{"formula": "Al on the Ta site at the (11-21) twin boundary in WC-type TaN", "case": "most stable solute configuration, Γ = 1/0.66 atoms/nm²", "xc": "DFT-r2SCAN", "nearest N neighbor distance of the Al solute [Å]": 1.97, "Al solute charge from Bader analysis [e]": 2.04, "Hirshfeld magnetic moment of the Al solute [μB]": 0.00, "Voronoi volume V_V of solute Al [Å³]": 12.0}